Simulation summary

Within r2SCAN meta-GGA, Cu solute at the fcc Rh Σ5 (001) twist grain boundary (on the most open Rh site of the GB, 1 solute/0.72 nm²) (remark: this method missed its lab check) is found to have a solute binding energy relative to a substitutional site in bulk Rh, negative if bound of -0.18 eV.